| Formula | Space group | Functional | Reflectance at 589 nm [%] | Refractive index at 589 nm | Extinction coefficient at 589 nm | Refractive index at 193 nm | Extinction coefficient at 193 nm |
|---|---|---|---|---|---|---|---|
| Cu8V | I4/mmm | r²SCAN | 63.93 | 2.428 | 3.895 | 1.104 | 1.992 |
| CuSbSn | R-3m | AM05 | 85.05 | 1.083 | 4.964 | 0.707 | 2.181 |